According to DD-PBE0 on HSE06 geometries, the Sb–Zn complex (Sb_{Si}–Zn_{Si}) in silicon (charge 0, spin 1/2, about Cs symmetry, nucleus: Si with 4 Si at 2.36 to 2.37 Å, 3.81 Å from the atom with the most spin, mean of 2 alike) (remark: probably depends on the cell's size) has an integrated spin magnetization in the atom's Voronoi volume of 0.027 electrons.

According to PBEsol on HSE06 geometries, N on O's site in monoclinic HfO2 (P21/c) (charge +2, spin 1/2, on the O site with 3 Hf at a mean 2.08 Å, about C1 symmetry, nucleus: Hf with 7 O at 2.03 to 2.26 Å, 3.09 Å from the atom with the most spin) has an integrated spin magnetization in the atom's Voronoi volume of 0.012 electrons.

According to DFT-HSE06, the As–vacancy complex (As_{Si}–V_{Si}) in α-quartz silica (P3_221) (charge 0, spin 1/2, about C1 symmetry, nucleus: Si with 4 O at 1.61 to 1.62 Å, 3.12 Å from the atom with the most spin) has an integrated spin magnetization in the atom's Voronoi volume of 0.000 electrons.

According to DFT-HSE06, a Fe atom occupying a Si lattice site (Fe_{Si}) in β-silicon nitride (P6_3/m) (charge +1, spin 5/2, about Cs symmetry, nucleus: Si with 4 N at 1.72 to 1.76 Å, 3.17 Å from the atom with the most spin) (remark: a state with opposed spins is lower; not HSE06's ground state) has an integrated spin magnetization in the atom's Voronoi volume of 0.006 electrons, a local s-channel spin population (PAW-sphere projection) of -0.002 electrons, a N_p↑ − N_p↓ in the atom's PAW sphere of -0.005 electrons and a d-projected spin magnetization within the atom's PAW sphere of 0.007 electrons.